DFT results

## rhombohedral Al1 La2 O6 Y1 (No. 148), Ca_Y defect, substitution level 1/4
r²SCAN results
lattice constant a: 5.765 Å
lattice constant c: 13.60 Å
mean distance from the doped site to its 6 nearest neighbours: 2.265 Å
change in volume per atom: 0.096 %

## LuSBr (Pmmn)
r²SCAN+D3(BJ) results
lattice constant a: 3.931 Å
lattice constant b: 5.257 Å
lattice constant c: 8.038 Å

## CdHg2SSeTe (Imm2)
r²SCAN results
lattice constant a: 4.410 Å
lattice constant b: 4.416 Å
lattice constant c: 18.52 Å
density: 6.926 g/cm³
mean distance to the nearest neighbour: 2.657 Å
mean distance from Cd to its 4 nearest neighbours: 2.622 Å

## Ru2CoNiAl4 (I4/mmm)
r²SCAN results
lattice constant a: 4.165 Å
lattice constant c: 11.50 Å
density: 7.120 g/cm³
mean distance to the nearest neighbour: 2.526 Å
shortest distance between two atoms: 2.522 Å

## tetragonal Pb3 Se1 Sn2 Te4 (No. 139)
r²SCAN results
lattice constant a: 4.531 Å
lattice constant c: 32.00 Å
density: 7.322 g/cm³
mean distance to the nearest neighbour: 3.155 Å
mean distance from Pb to its 6 nearest neighbours: 3.218 Å

## D022 TiAl3 (No. 139)
r²SCAN results
lattice constant a: 3.823 Å
lattice constant c: 8.566 Å
lab value: a = 3.85, c = 8.6 Å (TiAl3 type (DO22))

## L12 AuCu3 (No. 221), Re_Au defect, substitution level 1/8
r²SCAN results
lattice constant a: 3.726 Å
mean distance from the doped site to its 12 nearest neighbours: 2.594 Å
change in volume per atom: -0.828 %

## trigonal Rh3 Ru11 (No. 156), Ag_Ru defect (site 11 of 11), dopant: Ag, 9.09%
r²SCAN results
lattice constant a: 2.710 Å
lattice constant c: 30.40 Å
mean distance from the doped site to its 12 nearest neighbours: 2.807 Å
change in volume per atom: 1.946 %

## trigonal Mo1 Se3 Te1 Zr1 (No. 156)
r²SCAN+rVV10 results
lattice constant a: 3.519 Å
lattice constant c: 13.45 Å

## Cu9Sn2Sb (C2/m), Ag substituting for Cu (site 1 of 4), 1 in 36
r²SCAN results
lattice constant a: 5.484 Å
lattice constant b: 5.482 Å
lattice constant c: 11.74 Å
mean distance from the doped site to its 12 nearest neighbours: 2.784 Å
change in volume per atom: 0.984 %

## monoclinic Cd2 Hg2 S3 Te1 (No. 6)
r²SCAN results
lattice constant a: 7.020 Å
lattice constant b: 4.294 Å
lattice constant c: 7.436 Å

## monoclinic Lu1 O8 Sc1 Ta2 (No. 3)
r²SCAN results
lattice constant a: 4.918 Å
lattice constant b: 5.716 Å
lattice constant c: 5.180 Å

## beta′-MoO3, Lu_Mo defect (site 1 of 2), substitution level 1/8
r²SCAN results
lattice constant a: 7.842 Å
lattice constant b: 7.514 Å
lattice constant c: 11.16 Å
mean distance from the doped site to its 4 nearest neighbours: 2.150 Å
change in volume per atom: 6.148 %

## δ-AuSn, Cd_Au defect, substitution level 1/16
r²SCAN results
lattice constant a: 4.382 Å
lattice constant c: 5.583 Å
mean distance from the doped site to its 8 nearest neighbours: 2.931 Å
change in volume per atom: 0.896 %

## trigonal Cd1 Hg1 S2 (No. 156), I_S defect (next to 4 Cd), substitution level 1/16
r²SCAN results
lattice constant a: 4.226 Å
lattice constant c: 13.79 Å
mean distance from the doped site to its 4 nearest neighbours: 2.978 Å
change in volume per atom: 3.595 %

## monoclinic Al2 Ga3 In2 N7 (No. 8), Si_Ga defect (site 3 of 3), dopant: Si, 11.1%
r²SCAN results
lattice constant a: 10.78 Å
lattice constant b: 3.237 Å
lattice constant c: 9.766 Å
mean distance from the doped site to its 4 nearest neighbours: 1.790 Å
change in volume per atom: -0.369 %